First-principles data

When the band of the bend of CH bonded to two C and Ru (mixed with the C-C stretch of CH bonded to two C and Ru; the highest in wavenumber of 6 such; 2 modes per cell) at the reacting site after the step O-H* + RuCpEt(CO)2 → O-Ru(C5H5)(CO)2* + C2H6 on α-cristobalite SiO<sub>2</sub>(101) with a single-silanol density of 4.9 nm⁻² (cell area 1.6 nm²) is calculated with DFT-PBEsol (remark: not checked against measurements; the product may have lower forms), the per-cell infrared absorption intensity for light polarized normal to the surface is 7.2 km/mol.